DFT (r2SCAN) predicts that Co$_4$TiMg(100) surface (F$\bar{4}$3m) (terminated by 2 Co over Ti) has a work function of 4.32 eV.
DFT (r2SCAN) predicts that the (10-11) surface of Mn2TiV3(PO4)6 (R3) (ending in O over P, O (out of MnO2), O, O, V, O and P) has a work function of 6.21 eV.
DFT (r2SCAN) predicts that Mo$_5$W$_2$V(110) surface (I4/mmm) (terminated by VMo$_3$ over W$_2$Mo$_2$) has a work function of 4.54 eV.
DFT (r2SCAN) predicts that NiCaSi$_2$(010) surface (Cmcm) (terminated by half a layer of Ca over Ni) has a work function of 2.25 eV.
DFT (r2SCAN) gives the (110) surface of AgMn4O8 (I4/m) (ending in O over Mn) a work function of 6.87 eV.
DFT (r2SCAN) predicts that In$_6$Y$_{11}$Ge$_4$(110) surface (I4/mmm) (terminated by Y$_4$In$_6$Ge$_2$ over Y$_4$In) has a work function of 3.87 eV.
DFT (r2SCAN) predicts that PbIn$_4$Sr$_3$(001) surface (Cmcm) (terminated by Sr over In) has a work function of 2.95 eV.
DFT (r2SCAN) gives AlHfSc$_2$C(100) surface (P4/mmm) (terminated by ScAl over ScHfC) a work function of 3.19 eV.